- PdTe (R3m): r²SCAN formation enthalpy -0.37 eV per atom [observed: PdTe (P63/mmc): formation enthalpy -9 kcal/mol (298 K)]
- (010)-oriented La2O12W3 surface (C2/c), 4 O termination above 2 O: r²SCAN azimuthally averaged tensile surface stress 0.6 N/m
- (021)-oriented AuClTe2 surface (Cmcm), Cl termination above Te: r²SCAN+rVV10 vacuum work function 5.95 eV
- AlInSb2 (R3m), self-trapped hole (STH): r²SCAN+rVV10 (remark: no self-trapped carrier was found) energy gain upon self-trapping 0.00 eV
- (001)-oriented Ca2O7V2 surface (P-1), O termination above O and CaO, from the bulk band edges: r²SCAN E_vac − E_VBM 7.12 eV
- CaP2SrZn (Cmc2_1), chromium on the zinc site: HSE (-/0) CTL above the VBM 0.65 eV, (-/0) CTL below the CBM 0.36 eV
- β-Li3O4P, lithium vacancy defect, on the 2a site, fractional coordinates 0, 0.16, 0: r²SCAN with HSE06 band edges (remark: further charges may be stable) (-/0) CTL above the VBM 2.13 eV, (-/0) CTL below the CBM 5.88 eV
- wurtzite BeTe, antimony on the tellurium site, at the chemical potential limit most favorable to the defect: r²SCAN with HSE06 band edges midgap formation energy 0.19 eV
- rutile O2Sn (P4_2/mnm), aluminum-gallium pair (Al_Sn–Ga_Sn): HSE (remark: the host may rearrange around Al_Sn–Ga_Sn(+1); a lower state of Al_Sn–Ga_Sn(+1) may be missing) total magnetic moment in charge state +1 1 Bohr magnetons
- Hf3N2O3 (Cm), oxygen vacancy defect, on the 2a site, fractional coordinates 0.91, 0, 0.82: DD-RSH-CAM (2-/-) CTL above the VBM 4.90 eV, (2-/-) CTL below the CBM 0.46 eV
- baddeleyite-type HfO2, nitrogen-scandium pair (N_O–Sc_Hf): r²SCAN (remark: N_O–Sc_Hf(+4) has rearranged away from the named sites; N_O–Sc_Hf(+3) has rearranged away from the named sites) (3+/4+) CTL above the VBM 0.23 eV
- L12 YPd3 (Pm-3m), (110) surface, ending in half a plane of Pd over YPd: r²SCAN surface energy γ 1.63 J/m2
- (11-21)-oriented NiScSn surface (P-62m), Ni termination above Sn: r²SCAN vacuum work function 4.37 eV
- (001)-oriented CaSe2Te2Y2 surface (P2/m), a half-occupied layer of Ca termination above Te, from the bulk band edges: HSE conduction band minimum below the vacuum level 2.05 eV
- Cd4ZnTe5 (R3m), Li on Zn's site: r²SCAN+rVV10 with HSE06 band edges (-/0) CTL above the VBM 0.06 eV, (-/0) CTL below the CBM 1.51 eV
- GaS (P-6m2), sulfur vacancy defect, 2g site at (0, 0, 0.35): r²SCAN+rVV10 with HSE06 band edges (-/0) CTL above the VBM 1.67 eV, (-/0) CTL below the CBM 0.73 eV, (2-/-) CTL above the VBM 2.15 eV, (2-/-) CTL below the CBM 0.25 eV
- (100)-oriented Ge3IrSr surface (I4mm), Ge3IrSr termination above Ge3IrSr: r²SCAN surface energy γ 0.94 J/m2
- P2S6Sr2 (P2_1/c), selenium on the sulfur site, 4e site (0.28, 0.69, 0.96): r²SCAN with HSE06 band edges (remark: further charges may be stable) (0/+) CTL above the VBM 0.36 eV, (0/+) CTL below the CBM 3.91 eV
- (11-1)-oriented Ga2MgO6Te surface (C2/c), GaO termination above MgO, from the bulk band edges: HSE E_vac − E_VBM 6.90 eV
- Cu2GeHgS2Se2 (C2), copper vacancy defect, at the chemical potential limit most favorable to the defect: r²SCAN with HSE06 band edges midgap formation energy 0.45 eV
- (10-10)-oriented AuGeTb surface (P6_3mc), a half-occupied layer of Tb termination above AuGe: r²SCAN vacuum work function 2.40 eV
- S3Zr (Cmcm), phosphorus on the sulfur site, 8g site at (0.2, 0.91, 0.25): DD-RSH-CAM (remark: further charges may be stable) (+/3+) CTL above the VBM 0.46 eV, (+/3+) CTL below the CBM 1.64 eV, (0/+) CTL above the VBM 0.97 eV, (0/+) CTL below the CBM 1.14 eV, (-/0) CTL above the VBM 1.36 eV, (-/0) CTL below the CBM 0.74 eV
- InS6ScY2 (R3), yttrium vacancy defect, on the 3a site, fractional coordinates 0, 0, 0.5: HSE (remark: further charges may be stable) (+/3+) CTL above the VBM 0.69 eV, (+/3+) CTL below the CBM 1.95 eV, (3-/+) CTL above the VBM 1.36 eV, (3-/+) CTL below the CBM 1.29 eV
- Bi1.867B0.133Te3 (R-3m), random alloy: HSE (remark: The cell didn't keep the structure that is given, since its atoms moved up to 1.2 Å from their sites, so its values are those of a distorted form) E_c(k ≈ (0, 0.09, 0.27)) − E_VBM 1.28 eV, E_c(k ≈ (0.13, 0, 1.33)) − E_VBM 1.36 eV